Computed values

At the r2SCAN level, Si-doped Σ3 (111)[1-10] symmetric tilt grain boundary in bcc W (0.70 nm² per solute atom) (remark: this method missed its lab check) shows a solute segregation energy to the lowest-energy site from a substitutional site in bulk W (negative if bound) of -1.65 eV.